First-principles data

Crystal, Symmetry, Method, Magnetization M [μB/atom]
LaNiSi2, Cmcm, DFT-PBEsol, 0.00
Ag2In2GeS6, Cc, DFT-r2SCAN, 0.00